DFT results

CsCu$_4$Se$_3$ (#123); PET-OMAD-S (machine-learned potential); volume 20.2 Å³ per atom
HfSn (#198); MACE-MPA-0 (machine-learned potential); formation energy -0.28 eV per atom
MgCdZnO$_3$ (#8); r²SCAN; electron effective mass 0.23 electron masses
Cs$_5$RbCl$_6$ (#10); WC; electron effective mass 0.35 electron masses
CuPt-ordered In$_{0.5}$Ga$_{0.5}$Sb (#160), +2% uniaxial strain parallel to [0001]; PET-OMAD-S (machine-learned potential); volume 31.9 Å³ per atom
PbAl$_2$ZrO$_6$ (#44); GGA-PBE; volume 10.9 Å³ per atom
AuLi2AsO4 (P-42m); HSE; calculated smallest direct gap 1.887 eV
GaAl$_2$B$_3$N$_6$ (#8), +1.5% uniaxial strain parallel to [100]; GGA-PBEsol; volume 8.3 Å³ per atom
Cu$_3$PS$_2$Se$_2$ (#5); HSE06+D4; calculated band gap 1.34 eV
InGaNAs (#160), +1% equibiaxial strain in (11$\bar{2}$0); LDA (remark: doubtful); energy relative to the unstrained cell 1.202 meV/atom
Cd$_3$SeTe$_2$ (#44), +2.4% [010]/[100] shear strain; bond-order (force field); energy relative to the unstrained cell 0.795 meV/atom; shear stress 0.330 GPa
ordered Cs$_{0.5}$K$_{0.5}$NbO$_3$ (#123); MACE-MPA-0 (machine-learned potential); shear modulus (Hill average) 100.6 GPa; Young's modulus (Hill average) 249.2 GPa; elastic constant C11 291.2 GPa; elastic constant C12 103.9 GPa; elastic constant C13 80.32 GPa; elastic constant C33 314.5 GPa
InGaMgO$_4$ (#160); GGA-PBEsol; static dielectric constant 9.9
zinc-blende BP, -1.5% [111] uniaxial strain, lateral dimensions fixed; GGA-PBEsol; lowest optical phonon at the zone centre (negative if imaginary) 818.5 cm⁻¹; mean electronic relative permittivity 9.307; vs measured: unstrained BP (zinc-blende, F-43m): electronic permittivity = 8.2
MoO3 (Pm-3m), on the lattice of OsO3; LDA; shear modulus (Hill average) 128.1 GPa; Young's modulus (Hill average) 335.7 GPa; elastic constant C11 738.8 GPa; elastic constant C12 73.32 GPa; elastic constant C44 58.88 GPa; Poisson's ratio (Hill average) 0.310
KSn$_2$AsF$_2$ (#187), pressure: 2 GPa; MACE-MPA-0 (machine-learned potential); volume 22.7 Å³ per atom